{"formula": "Cu2InBS4", "sg": "I-4", "xc": "r2SCAN", "depth of absorption at 30.4 nm by TDDFT [nm]": 43.5, "depth of absorption at 58.4 nm by TDDFT [nm]": 13.2, "reflectance at 30.4 nm by TDDFT [%]": 0.27, "reflectance at 58.4 nm by TDDFT [%]": 9.3}
{"formula": "Fe2VAl", "sg": "Fm-3m, cubic", "xc": "r2SCAN", "depth of absorption at 30.4 nm by TDDFT [nm]": 24.4, "depth of absorption at 58.4 nm by TDDFT [nm]": 8.5, "reflectance at 30.4 nm by TDDFT [%]": 0.31, "reflectance at 58.4 nm by TDDFT [%]": 17.6}
{"formula": "EuAl2S4", "sg": "Cccm", "xc": "r2SCAN", "depth of absorption at 30.4 nm by TDDFT [nm]": 79.6, "depth of absorption at 58.4 nm by TDDFT [nm]": 20.7, "reflectance at 30.4 nm by TDDFT [%]": 0.35, "reflectance at 58.4 nm by TDDFT [%]": 5.5}
{"formula": "ZrFeSi", "sg": "Pnma, orthorhombic", "xc": "r2SCAN", "depth of absorption at 30.4 nm by TDDFT [nm]": 11.0, "depth of absorption at 58.4 nm by TDDFT [nm]": 24.6, "reflectance at 30.4 nm by TDDFT [%]": 2.03, "reflectance at 58.4 nm by TDDFT [%]": 9.7}
{"formula": "spinel MgCo2O4", "xc": "r2SCAN", "depth of absorption at 30.4 nm by TDDFT [nm]": 11.9, "depth of absorption at 58.4 nm by TDDFT [nm]": 6.3, "reflectance at 30.4 nm by TDDFT [%]": 1.49, "reflectance at 58.4 nm by TDDFT [%]": 12.2}
{"formula": "Gd2PtAl6Si4", "sg": "R-3m, rhombohedral", "xc": "r2SCAN", "depth of absorption at 30.4 nm by TDDFT [nm]": 34.6, "depth of absorption at 58.4 nm by TDDFT [nm]": 50.9, "reflectance at 30.4 nm by TDDFT [%]": 0.46, "reflectance at 58.4 nm by TDDFT [%]": 2.05}
{"formula": "GdNbRu2", "sg": "Fm-3m, cubic", "xc": "r2SCAN", "depth of absorption at 30.4 nm by TDDFT [nm]": 11.6, "depth of absorption at 58.4 nm by TDDFT [nm]": 9.9, "reflectance at 30.4 nm by TDDFT [%]": 2.13, "reflectance at 58.4 nm by TDDFT [%]": 8.4}
{"formula": "SrCoRuO5", "sg": "C2/c", "xc": "r2SCAN", "depth of absorption at 30.4 nm by TDDFT [nm]": 15.4, "depth of absorption at 58.4 nm by TDDFT [nm]": 9.2, "reflectance at 30.4 nm by TDDFT [%]": 1.39, "reflectance at 58.4 nm by TDDFT [%]": 5.8}
{"formula": "K2TcBr6", "sg": "Fm-3m", "xc": "r2SCAN", "depth of absorption at 30.4 nm by TDDFT [nm]": 49.8, "depth of absorption at 58.4 nm by TDDFT [nm]": 13.6, "reflectance at 30.4 nm by TDDFT [%]": 0.45, "reflectance at 58.4 nm by TDDFT [%]": 5.4, "depth of absorption at 30.4 nm over that at 58.4 nm": 3.7}
{"formula": "RuIrO4", "sg": "Cmmm", "xc": "r2SCAN", "depth of absorption at 30.4 nm by TDDFT [nm]": 11.8, "depth of absorption at 58.4 nm by TDDFT [nm]": 6.4, "reflectance at 30.4 nm by TDDFT [%]": 2, "reflectance at 58.4 nm by TDDFT [%]": 12.3}
{"formula": "Ra2MnS3", "sg": "Pnma, orthorhombic", "xc": "r2SCAN", "depth of absorption at 30.4 nm by TDDFT [nm]": 116.8, "depth of absorption at 58.4 nm by TDDFT [nm]": 8.9, "reflectance at 30.4 nm by TDDFT [%]": 0.24, "reflectance at 58.4 nm by TDDFT [%]": 13.9}
{"formula": "Heusler Co2MnSb", "xc": "r2SCAN", "depth of absorption at 30.4 nm by TDDFT [nm]": 19.6, "depth of absorption at 58.4 nm by TDDFT [nm]": 13.6, "reflectance at 30.4 nm by TDDFT [%]": 0.43, "reflectance at 58.4 nm by TDDFT [%]": 10.7}
{"formula": "MgMnTiO4", "sg": "Imma, orthorhombic", "xc": "r2SCAN", "depth of absorption at 30.4 nm by TDDFT [nm]": 16.5, "depth of absorption at 58.4 nm by TDDFT [nm]": 9.3, "reflectance at 30.4 nm by TDDFT [%]": 0.66, "reflectance at 58.4 nm by TDDFT [%]": 6.6}
{"formula": "MgZnSi2P4", "sg": "I-4, tetragonal", "xc": "r2SCAN", "depth of absorption at 30.4 nm by TDDFT [nm]": 125.2, "depth of absorption at 58.4 nm by TDDFT [nm]": 38.0, "reflectance at 30.4 nm by TDDFT [%]": 0.15, "reflectance at 58.4 nm by TDDFT [%]": 5.9}
{"formula": "Mg3MnRh4", "sg": "Pmmm, orthorhombic", "xc": "r2SCAN", "depth of absorption at 30.4 nm by TDDFT [nm]": 19.7, "depth of absorption at 58.4 nm by TDDFT [nm]": 8.4, "reflectance at 30.4 nm by TDDFT [%]": 0.62, "reflectance at 58.4 nm by TDDFT [%]": 9.22}
{"formula": "YCu2Sn2", "sg": "P4/nmm, tetragonal", "xc": "r2SCAN", "depth of absorption at 30.4 nm by TDDFT [nm]": 18.8, "depth of absorption at 58.4 nm by TDDFT [nm]": 40.0, "reflectance at 30.4 nm by TDDFT [%]": 0.59, "reflectance at 58.4 nm by TDDFT [%]": 0.70}